First-principles data

Task: estimate the HSE06 result for Sr-site Ba (BaSr) in SrPd3Au2 (P6/mmm, hexagonal) (1/6 substitution).
Answer: density of states within about 0.4 eV of the Fermi level 0.336 states/eV per atom

Q: What does HSE06 give for the (11-20) surface of Cd4SnS4Se (R3m) (3.9 Å film)?
A: The theoretical smallest direct gap is 2.988 eV.

Q: What does PBEsol give for V2CSn MAX phase (P63/mmc)?
A: The density of states within about 0.2 eV of the Fermi level is 0.743 states/eV per atom, the shear modulus (Hill average) is 79.15 GPa, the Young's modulus (Hill average) is 200.6 GPa, the elastic constant C11 is 221.9 GPa, the elastic constant C12 is 56.12 GPa and the elastic constant C13 is 128.1 GPa.

Q: What does vdW-DF3-opt1 give for a neutral Ru vacancy in YRuP (P-62m) (27-atom cell, from the pure elements) (remark: doubtful: it includes the strain energy of another functional's geometry)?
A: The formation energy is 1.00 eV.

Q: What does HSEsol give for Cd3ZnS3Te (P3m1) (remark: doubtful)?
A: The theoretical widest gap near the Fermi level is 0.486 eV.

Q: What does HISS+SOC give for a two-dimensional (2D) nanosheet of Nb2WS4Se2 (Cm, monoclinic) (2-layer)?
A: The theoretical band gap is 0.00 eV.

Task: estimate the r2SCAN result for As-site Sb (SbAs) (next to 1 As) in ordered In0.5Al0.5As (Amm2, orthorhombic) (1/18 substitution).
Answer: density of states within about 0.4 eV of the Fermi level 0.303 states/eV per atom

Q: What does r2SCAN give for In5GeSe3S (Cm, monoclinic)?
A: The density is 6.344 g/cm³, the mean distance to the nearest neighbour is 2.811 Å, the lattice constant a is 12.93 Å, the lattice constant b is 5.733 Å, the lattice constant c is 9.141 Å and the β of the conventional cell is 134.9 °.

Task: estimate the HSE06 result for ordered In0.5Ga0.5Bi (I-42d, tetragonal).
Answer: density of states within about 0.2 eV of the Fermi level 0.023 states/eV per atom

Q: What does rVV10 give for O-site S (SO) (site 2 of 4) in SrBi2O4 (C2/m, monoclinic) (dopant: S, 6.25%)?
A: The theoretical widest gap near the Fermi level is 2.274 eV and the theoretical gap between filled and empty levels is 2.274 eV.

Task: estimate the PBEsol result for the (11-20) face of SrAuP (P-6m2, hexagonal) (6.4 Å slab).
Answer: work function 3.84 eV

Task: estimate the MACE-MPA-0 (machine-learned potential) result for SrCuMnSe3 (Cmcm, orthorhombic).
Answer: shear modulus (Hill average) 17.99 GPa, Young's modulus (Hill average) 47.83 GPa, Poisson's ratio (Hill average) 0.330, longitudinal speed of sound in a polycrystal 3.570 km/s, transverse speed of sound in a polycrystal 1.799 km/s and elastic Debye temperature 214.1 K

Task: estimate the HSE03 result for a two-dimensional (2D) nanosheet of ordered SnS0.25Se1.75 (Cm, monoclinic) (2-layer) (remark: doubtful).
Answer: mean electron effective mass 0.31 electron masses

Task: estimate the vdW-DF-C09 result for a neutral Ti antisite on the Ba site (TiBa) (site 1 of 2) in Ba3Ti2MnO9 (P-3m1, trigonal) (45 atoms per supercell) (remark: doubtful: the moment doesn't fit the electron count, so bands are partly filled on this k-mesh).
Answer: net spin moment of the cell 9.923 μB and largest spin moment on one atom 2.443 μB

Q: What does HSE06 give for Cu2MoO5 (C2/m, monoclinic) (remark: doubtful)?
A: The theoretical widest gap near the Fermi level is 2.824 eV.

Q: What does rVV10 give for a sheet of ScInS3 (Cmc21) (2 layers) (remark: doubtful)?
A: The mean electron effective mass is 0.66 electron masses.

Q: What does WC give for a neutral C self-interstitial (C_i) in TaTi3C4 (Pm-3m, cubic) (32 atoms per supercell)?
A: The density of states within about 0.4 eV of the Fermi level is 0.261 states/eV per atom.

Q: What does HISS give for the (110) surface of CdHgS2 (I-42d) (8.3 Å film) (remark: doubtful: it includes the strain energy of another functional's geometry)?
A: The surface energy is 0.33 J/m².

Task: estimate the TPSSh result for Mo substituting for Hf in cubic Hf3N4 (I-43d) (1 in 12).
Answer: theoretical gap between filled and empty levels 0.488 eV

Task: estimate the SOGGA11 result for C-site P (PC) in Ge3SiC (C2/m, monoclinic) (1/6 substitution).
Answer: density of states within about 0.4 eV of the Fermi level 0.121 states/eV per atom

Task: estimate the r2SCAN result for a neutral vacancy on the P sublattice (VP) (4-fold site) in Ca2Pt7ZnP3 (I-4m2, tetragonal) (26-atom simulation cell, with respect to the elemental phases).
Answer: formation energy 3.01 eV

Task: estimate the GAM result for a neutral interstitial H atom (H_i) in ordered AlAs0.5Sb0.5 (R-3m, rhombohedral) (28-atom simulation cell, with respect to the elemental phases) (remark: doubtful: it includes the strain energy of another functional's geometry).
Answer: formation energy 0.97 eV

Q: What does rVV10 give for In substituting for Ta (site 1 of 2) in Ta2CrSe4Te2 (P3m1) (1 in 8)?
A: The density of states within about 0.4 eV of the Fermi level is 0.537 states/eV per atom, the spin polarisation near the Fermi level is 16.94 %, the net spin moment of the cell is 7.48 μB and the largest spin moment on one atom is 2.242 μB.

Task: estimate the r²SCAN+D3(BJ)-ATM result for the (10-10) face of LaPdHg (P-62m, hexagonal) (20.0 Å slab).
Answer: surface energy 1.28 J/m²